With r2SCAN, we obtain for chlorine substituting for oxygen in amorphous indium gallium zinc oxide (In:Ga:Zn = 1:1:2) (at an O site originally bonded to Ga at 1.90 Å, Zn at 2.08 Å, In at 2.09 Å, Zn at 2.25 Å) (remark: a learned potential made the glass; not checked against measurements; one site in one model; in a larger cell the conduction band may take its electrons; includes a lasting rearrangement of the glass) a transition level below conduction band (+1/-1) of -0.67 eV.
Calculations on substitutional Ge on the Ga site complexed with substitutional C on the O site (Ge_{Ga}–C_{O}) in monoclinic gallium(III) oxide (charge -1, at a 4-fold site of O and a 4-fold site of Ga, Cs symmetry, local vibrational mode: the only one, mainly a stretch of Ge-C) with PBEsol at r2SCAN's lattice (remark: its lab check passed, but had no case like this) yield a harmonic wavenumber of 926 cm-1.
Calculations on S at the Cu(111)/h-BN interface (coherent, 2 BN layers) (most stable site, one solute atom per 0.66 nm², matched at 1:1 surface cells, rotated by 0°, BN strained by 0.7% and 0.7%) with r2SCAN+rVV10 (remark: an idealized interface, with no sites tried inside the BN) yield a shortest S-Cu distance from the solute of 2.53 Å, a shortest S-N distance from the solute of 3.12 Å, a shortest S-B distance from the solute of 3.38 Å, a Bader charge of the S solute of -0.79 e and a Voronoi volume of the S solute of 14.4 Å³.
With r2SCAN+rVV10//rev-vdW-DF2, we obtain for the surface reaction PF(ads) → F(ads) + P(ads) on Mo(110) (remark: not checked against measurements) a reaction energy (each species adsorbed separately) of -1.19 eV.